Simulation summary

crystal & case & theory & remark & initial-state chemical shift of the O 1s binding energy from its mean in the defect-free film [eV] & O 1s binding energy shift in the initial-state approximation, relative to the same atom without the defect [eV] \\
\hline
amorphous indium gallium zinc oxide with an atomic ratio of In:Ga:Zn = 4:1:1 & O atom (of a hydroxyl; neighbours Ga at 1.91 Å (which has 4 O), In at 2.24 Å (6 O); H at 0.969 Å; 0.97 Å from the defect) at interstitial H (charge -1; as a hydroxyl; nearest metals Ga at 2.4 Å, In at 2.6 Å, In at 2.7 Å, In at 2.8 Å and In at 3.2 Å) & r²SCAN & not checked against measurements; a learned potential made the glass; metals trap two of the electrons, and in HSE06 such forms are almost never as stable as charge +1; includes a lasting rearrangement of the glass; without the cell's charged background, about 0.2 eV higher per unit of positive charge; with the core hole its sign may differ & 0.96 & 0.91 \\